Calculated properties

compound, space group, system, method, remark, Fermi velocity averaged over the Fermi surface [×10⁵ m/s]
FeB-type TiSi, Pnma, "r2SCAN structure, axes b < c < a", HSE06 hybrid DFT, -, 4.83
orthorhombic LaZn2, Imma, "r2SCAN structure, axes a < c < b", GGA-PBEsol, -, 3.79
Cu9S5, R-3m, r2SCAN structure, r2SCAN meta-GGA, -, 3.00
MoNi3, Pmmn, "r2SCAN structure, axes a < c < b", LAK, -, 3.22
tetragonal YCu4Al8, I4/mmm, r2SCAN structure, GGA-PBEsol, -, 6.91
tetragonal SrSnP, P4/nmm, r2SCAN structure, HSE06 hybrid DFT, "without dispersion, so weakly bound layers or chains may lie too far apart", 10.3
tetragonal LaB2C2, P4/mbm, r2SCAN structure, r²SCAN + spin-orbit coupling, -, 7.79
tetragonal ZrGa, I4_1/amd, r2SCAN structure, LAK, -, 4.39
B33 ZrNi, Cmcm, "r2SCAN structure, axes a < c < b", LAK, the lattice has imaginary phonons at 295 K in one or more functionals, 4.47
tetragonal Nb5GaSn2, I4/mcm, r2SCAN structure, GGA-PBEsol, -, 3.36
tetragonal BaAl2Ge2, I4/mmm, r2SCAN structure, LAK, -, 5.15
B2 ScRu, Pm-3m, r2SCAN structure, r2SCAN meta-GGA, -, 7.66
L12 Ni3Ge, -, r2SCAN structure, GGA-PBEsol, -, 1.76
hexagonal Mg2Tl, P-62m, r2SCAN structure, GGA-PBEsol, -, 9.22
tetragonal Os2Al3, I4/mmm, r2SCAN structure, GGA-PBEsol, -, 5.95
rhombohedral ScRh3Si7, R-3c, r2SCAN structure, LAK, -, 4.07
padmaite (BiPdSe), -, r2SCAN structure, LAK, -, 4.48
rhombohedral Ni3In2S2, R-3m, r2SCAN structure, LAK, -, 4.82
orthorhombic Mo3CoB3, Cmcm, "r2SCAN structure, axes a < b < c", r2SCAN meta-GGA, -, 3.15
CrB-type SrGe, Cmcm, "r2SCAN structure, axes c < a < b", r²SCAN + spin-orbit coupling, -, 5.67
orthorhombic ScPtZn, Cmcm, "r2SCAN structure, axes a < c < b", LAK, -, 6.76
orthorhombic Y2CuGe6, Amm2, "r2SCAN structure, axes b < a < c", LAK, -, 8.08
tetragonal BaIrGe3, I4mm, r2SCAN structure, LAK, -, 6.61
TiB, Pnma, "r2SCAN structure, axes b < c < a", HSE06 hybrid DFT, -, 5.49
YRu4Sn6, I-42m, r2SCAN structure, HSE06 hybrid DFT, -, 2.03
hexagonal Cs7O, P-6m2, r2SCAN structure, r²SCAN + spin-orbit coupling, -, 3.76
AlB2-type CaGa2, P6/mmm, r2SCAN structure, r²SCAN + spin-orbit coupling, the lattice has imaginary phonons at 295 K in one or more functionals, 6.70
Zr2Al, I4/mcm, r2SCAN structure, HSE06 hybrid DFT, -, 4.42
orthorhombic SrIrIn4, Pmma, "r2SCAN structure, axes b < c < a", r2SCAN meta-GGA, -, 7.22
triclinic IrTe2, P-1, "r2SCAN structure, axes a < b < c", r²SCAN + spin-orbit coupling, "without dispersion, so weakly bound layers or chains may lie too far apart", 5.28
orthorhombic ZrPdSb, Pnma, "r2SCAN structure, axes b < a < c", GGA-PBEsol, -, 3.21
orthorhombic BaIrIn2, Cmcm, "r2SCAN structure, axes a < c < b", r2SCAN meta-GGA, -, 5.69